{"formula": "m-Hf0.5Zr0.5O2 (-111) slab in vacuum (P21/c, 6 cation layers)", "case": "Hf and Zr in alternate planes, with 2 H2O taken up on each face, doped with 1 Sr for Hf and 1 O vacancy per 44 Å² cell, dopants in the outermost cation layer at the face with the higher vacuum level before doping", "xc": "one-shot HSE06 on r2SCAN+rVV10 orbitals and geometries", "remark": "not checked against measurements", "solution energy (taking up rock-salt SrO and giving off monoclinic HfO2) [eV per Sr]": -0.513}